First-principles data

formula  symmetry  case  theory  result  lab value
ferroelectric LiNbO3  R3c  (11-20) surface, ending in half a plane of O over half a plane of O and O, from the bulk band edges  r²SCAN  EA 4.46 eV  LiNbO3 (R3c): electron affinity 1.5 eV
CdGaSbSe  R3m  Li_Cd defect  r2SCAN+rVV10 with HSE06 band edges  acceptor level (−/0) above Ev 0.03 eV; acceptor level (−/0) below Ec 0.94 eV  -